Calculated properties

With PBEsol, we obtain for monoclinic ordered Ge0.25Si0.75O2 (C2, no. 5) ([010] axis strained uniaxially by +1.6%) an electron band mass of 0.61 m_0. Calculations on InGa3Al3As7 (Cm) (on the lattice of InGa3Al3P7) with PBEsol yield a reciprocal of the direction-averaged inverse hole effective mass of 0.208 m_0. Calculations on trigonal WPtS2Se2 (P-3m1, no. 164) with LDA (remark: doubtful) yield an electronic density of states near the Fermi level (within about 0.2 eV) of 0.203 states/eV per atom. With PBEsol, we obtain for orthorhombic ordered Rb0.5K0.5CuO2 (Amm2, no. 38) (+0.8% biaxial strain parallel to (001)) a strain energy per atom of 0.649 meV/atom and an average in-plane normal stress (+ tensile, − compressive) of 0.782 GPa. With PBEsol, we obtain for an ultrathin sheet of Hf2TiSe6 (in-plane uniaxial ε = -2%, ⊥ shortest lattice translation) (remark: doubtful) an electronic density of states near the Fermi level (within about 0.2 eV) of 0.159 states/eV per atom. Calculations on tetragonal ordered InSb0.5P0.5 (P4mm, no. 99) with PBE+D3(BJ) yield a volume per atom of 24.7 Å3/atom. Calculations on orthorhombic ordered Sn0.25Ge0.125Si0.625 (Cmm2, no. 35) with PBE yield an a-axis lattice constant of 8.150 angstrom, a cell parameter along the b axis of 8.176 angstrom, a lattice parameter c of 5.829 angstrom, a calculated density of 3.852 g/cm3 and a mean NN distance of 2.463 angstrom. With HSE06, we obtain for monoclinic KAgH2O2 (Pm, no. 6) a computed band gap of 2.64 eV. With SevenNet-0 (machine-learned potential), we obtain for monoclinic ordered Ga0.75Al0.25N (Cm, no. 8) (uniaxial ε_[001] = +3%, ε_⊥ = 0) a strain energy per atom of 9.880 meV/atom and a stress along the uniaxial loading direction (positive for tension) of 9.085 GPa. Calculations on tetragonal MoPb2 (I4/mmm, no. 139) with PBEsol yield an E_f of 0.60 eV/atom. With SevenNet-l3i5+D3(BJ) (machine-learned potential), we obtain for trigonal ordered InTe0.5Se0.25S0.25 (P3m1, no. 156) a volume per atom of 31.9 Å3/atom. With LDA, we obtain for hexagonal La4MnOS6 (P6_3mc, no. 186) (remark: not the ground state) a net magnetization of 0.42 μ_B/atom.